{"compound": "CsHg2TlTeSe3", "space_group": "P1", "method": "HSE06", "strong-absorption onset (α = 10 μm⁻¹) [eV]": 2.529, "reflectivity R(λ = 589 nm) [%]": 24.17, "refractive index at 589 nm": 2.934, "optical extinction coefficient at a wavelength of 589 nm": 0.021, "refractive index at 193 nm": 1.685, "optical extinction coefficient at a wavelength of 193 nm": 1.331}
{"compound": "ordered Ba₀.₅Ca₀.₅Al₂O₄", "space_group": "Pm, #6", "method": "DD-r2SCANH", "strong-absorption onset (α = 10 μm⁻¹) [eV]": 8.201, "reflectivity R(λ = 589 nm) [%]": 6.540, "refractive index at 589 nm": 1.687, "optical extinction coefficient at a wavelength of 589 nm": 0.000, "refractive index at 193 nm": 1.834, "optical extinction coefficient at a wavelength of 193 nm": 0.000}
{"compound": "VS₂H", "space_group": "R3m, #160", "method": "HSE12", "strong-absorption onset (α = 10 μm⁻¹) [eV]": 3.016, "reflectivity R(λ = 589 nm) [%]": 33.78, "refractive index at 589 nm": 3.775, "optical extinction coefficient at a wavelength of 589 nm": 0.000, "refractive index at 193 nm": 2.053, "optical extinction coefficient at a wavelength of 193 nm": 2.345}
{"compound": "Zr3Pd3GeSi2", "space_group": "Imm2", "method": "HSE06", "strong-absorption onset (α = 10 μm⁻¹) [eV]": 1.870, "reflectivity R(λ = 589 nm) [%]": 50.85, "refractive index at 589 nm": 5.636, "optical extinction coefficient at a wavelength of 589 nm": 1.353, "refractive index at 193 nm": 2.054, "optical extinction coefficient at a wavelength of 193 nm": 2.561}
{"compound": "pyrochlore lutetium pyrogermanate", "method": "PBEsol", "strong-absorption onset (α = 10 μm⁻¹) [eV]": 4.801, "reflectivity R(λ = 589 nm) [%]": 14.01, "refractive index at 589 nm": 2.196, "optical extinction coefficient at a wavelength of 589 nm": 0.000, "refractive index at 193 nm": 2.845, "optical extinction coefficient at a wavelength of 193 nm": 0.650}
{"compound": "ZrW₂O₈ (zirconium tungstate)", "space_group": "C2/c, #15", "method": "PBEsol", "strong-absorption onset (α = 10 μm⁻¹) [eV]": 3.458, "reflectivity R(λ = 589 nm) [%]": 19.85, "refractive index at 589 nm": 2.607, "optical extinction coefficient at a wavelength of 589 nm": 0.000, "refractive index at 193 nm": 1.913, "optical extinction coefficient at a wavelength of 193 nm": 1.282}
{"compound": "RuCuLiBr₆", "space_group": "R3, #146", "method": "B3LYP", "remark": "doubtful", "strong-absorption onset (α = 10 μm⁻¹) [eV]": 0.678, "reflectivity R(λ = 589 nm) [%]": 12.86, "refractive index at 589 nm": 1.966, "optical extinction coefficient at a wavelength of 589 nm": 0.477, "refractive index at 193 nm": 1.898, "optical extinction coefficient at a wavelength of 193 nm": 0.710}
{"compound": "TiHfCdO₅", "space_group": "Cmc2₁, #36", "method": "HSE06", "strong-absorption onset (α = 10 μm⁻¹) [eV]": 4.926, "reflectivity R(λ = 589 nm) [%]": 11.82, "refractive index at 589 nm": 2.048, "optical extinction coefficient at a wavelength of 589 nm": 0.000, "refractive index at 193 nm": 2.124, "optical extinction coefficient at a wavelength of 193 nm": 0.688}
{"compound": "BiSnSe₃", "space_group": "R-3, #148", "method": "r2SCAN0", "strong-absorption onset (α = 10 μm⁻¹) [eV]": 2.268, "reflectivity R(λ = 589 nm) [%]": 34.19, "refractive index at 589 nm": 3.803, "optical extinction coefficient at a wavelength of 589 nm": 0.213, "refractive index at 193 nm": 1.574, "optical extinction coefficient at a wavelength of 193 nm": 2.536}
{"compound": "K₂H₂SSe", "space_group": "P-1, #2", "method": "PBE0", "strong-absorption onset (α = 10 μm⁻¹) [eV]": 5.686, "reflectivity R(λ = 589 nm) [%]": 6.899, "refractive index at 589 nm": 1.712, "optical extinction coefficient at a wavelength of 589 nm": 0.000, "refractive index at 193 nm": 2.074, "optical extinction coefficient at a wavelength of 193 nm": 0.812}
{"compound": "ZnLi₄N₂", "space_group": "C2/m, #12", "method": "DD-r2SCANH", "strong-absorption onset (α = 10 μm⁻¹) [eV]": 3.833, "reflectivity R(λ = 589 nm) [%]": 16.18, "refractive index at 589 nm": 2.346, "optical extinction coefficient at a wavelength of 589 nm": 0.000, "refractive index at 193 nm": 2.353, "optical extinction coefficient at a wavelength of 193 nm": 1.146}
{"compound": "Sr4PbO6", "space_group": "R-3c", "method": "MN15", "strong-absorption onset (α = 10 μm⁻¹) [eV]": 5.575, "reflectivity R(λ = 589 nm) [%]": 9.030, "refractive index at 589 nm": 1.859, "optical extinction coefficient at a wavelength of 589 nm": 0.000, "refractive index at 193 nm": 2.046, "optical extinction coefficient at a wavelength of 193 nm": 0.641}
{"compound": "chalcopyrite cadmium germanium arsenide", "method": "HSE06", "strong-absorption onset (α = 10 μm⁻¹) [eV]": 1.834, "reflectivity R(λ = 589 nm) [%]": 44.34, "refractive index at 589 nm": 4.478, "optical extinction coefficient at a wavelength of 589 nm": 1.474, "refractive index at 193 nm": 1.554, "optical extinction coefficient at a wavelength of 193 nm": 2.487, "experiment": "refractive index 3.55 (chalcopyrite, at 10600 nm)"}
{"compound": "ordered BiSbSe₀.₅Te₂.₅", "space_group": "P2/m, #10", "method": "LDA", "strong-absorption onset (α = 10 μm⁻¹) [eV]": 0.959, "reflectivity R(λ = 589 nm) [%]": 70.22, "refractive index at 589 nm": 5.034, "refractive index at 193 nm": 1.529, "optical extinction coefficient at a wavelength of 193 nm": 1.236}
{"compound": "In₃Os", "space_group": "P4₂/mnm, #136", "method": "TM", "strong-absorption onset (α = 10 μm⁻¹) [eV]": 1.012, "reflectivity R(λ = 589 nm) [%]": 46.30, "refractive index at 589 nm": 4.691, "optical extinction coefficient at a wavelength of 589 nm": 1.599, "refractive index at 193 nm": 0.928, "optical extinction coefficient at a wavelength of 193 nm": 2.499}
{"compound": "TiZnCu₂S₄", "space_group": "Pmn2₁, #31", "method": "PBEsol", "strong-absorption onset (α = 10 μm⁻¹) [eV]": 1.454, "reflectivity R(λ = 589 nm) [%]": 37.93, "refractive index at 589 nm": 3.457, "optical extinction coefficient at a wavelength of 589 nm": 1.553, "refractive index at 193 nm": 1.907, "optical extinction coefficient at a wavelength of 193 nm": 1.302}